Formula	Symmetry	Method	Remark	Na4TlCl4Br–Na4TlF4Br mixing energy (R-3m endmembers as reference) [meV per atom]
Na8Tl2Cl3F5Br2	Pm, no. 6	BLYP	doubtful: it includes the strain energy of another functional's geometry	27.11